DFT results

Compound  Symmetry  Method  Remark  Result
P213 RhSi(111) on P42/mnm TiO2(110)  -  r²SCAN+rVV10  this method failed a lab check: work of separation  W$_{sep}$ 1.05 J/m²
Pd(110)/ZnGeAs$_{2}$(110) contact  -  r²SCAN+rVV10 with HSE06 band edges  this method failed a lab check: a barrier's change between two metals on one substrate  n-type Schottky barrier height 0.653 eV; p-type Schottky barrier height 0.369 eV
Fm-3m ZrN(100) on R-3c Ga2O3(01-12)  -  r²SCAN+rVV10  this method failed a lab check: work of separation  W$_{sep}$ 1.57 J/m²
LiC(101)/Si(111) stack, coincidence cell 2  -  r²SCAN+rVV10 with HSE06 band edges  -  valence-band edge of LiC above that of Si -3.11 eV; conduction-band edge of LiC above that of Si 0.415 eV
Zr(10$\bar{1}$0) on top of ZrW$_{2}$(111), coincidence cell 2  -  r²SCAN+rVV10  -  W$_{sep}$ 5.91 J/m²; shortest distance across the interface 2.90 Å; Φ(Zr) − Φ(ZrW$_{2}$) -1.18 eV
vertical WTeSe/MgAl$_{2}$Se$_{4}$ heterostructure of monolayers  -  HSE06 with r²SCAN's spin-orbit shift  -  computed E$_{g}$(MgAl$_{2}$Se$_{4}$) 2.10 eV; computed E$_{g}$(WTeSe) 1.49 eV
TbZn(110) on top of Cu(110), coincidence cell 2  -  r²SCAN+rVV10  -  W$_{sep}$ 3.19 J/m²; shortest distance across the interface 2.49 Å; Φ(TbZn) − Φ(Cu) -0.853 eV
Bi$_{2}$Se$_{3}$(0001) on top of AlAs(111)A  -  r²SCAN+rVV10  -  W$_{sep}$ 0.664 J/m²; shortest distance across the interface 2.37 Å; interface dipole 0.150 eV
Al$_{2}$OY$_{4}$  I4/mmm, no. 139  DFT-r2SCAN  -  B$_{0}$ 71 GPa
cubic C(100) on top of NaCl(100)  -  r²SCAN+rVV10  -  W$_{sep}$ 0.494 J/m²; shortest distance across the interface 2.58 Å
ScPt(111) on top of CoSn(0001)  -  r²SCAN+rVV10  -  W$_{sep}$ 3.01 J/m²; shortest distance across the interface 2.54 Å; Φ(ScPt) − Φ(CoSn) -0.373 eV
interface of Ga$_{0.25}$In$_{0.75}$As with GaSb$_{0.6875}$As$_{0.3125}$ (substrate: InP(001))  -  HSE06+SOC  -  conduction-band edge of GaSb0.6875As0.3125 above that of Ga0.25In0.75As 0.700 eV; valence-band edge of Ga0.25In0.75As above that of GaSb0.6875As0.3125 -0.496 eV; computed E$_{g}$(Ga0.25In0.75As) 0.448 eV; computed E$_{g}$(GaSb0.6875As0.3125) 0.652 eV
interface of GaN with In$_{0.0625}$Al$_{0.1875}$Ga$_{0.75}$N (substrate: GaN(10$\bar{1}$0))  -  HSE06+SOC  -  conduction-band edge of In$_{0.0625}$Al$_{0.1875}$Ga$_{0.75}$N above that of GaN 0.0288 eV; computed E$_{g}$(GaN) 3.22 eV; computed E$_{g}$(In$_{0.0625}$Al$_{0.1875}$Ga$_{0.75}$N) 3.31 eV
MoSeTe on MoSe2  -  r²SCAN+rVV10 with HSE06 band edges  this method failed a lab check: barrier for holes  valence-band edge of MoSe$_{2}$ above that of MoSeTe -0.567 eV
HfGeTe$_{4}$(010)/Sb$_{2}$S$_{3}$(100) stack  -  r²SCAN+rVV10 with HSE06 band edges  -  valence-band edge of HfGeTe$_{4}$ above that of Sb$_{2}$S$_{3}$ 1.01 eV; conduction-band edge of HfGeTe$_{4}$ above that of Sb$_{2}$S$_{3}$ -0.120 eV
Pt(110) on top of Ca$_{3}$VN$_{3}$(001), coincidence cell 3  -  r²SCAN+rVV10  this method failed a lab check: work of separation  W$_{sep}$ 2.88 J/m²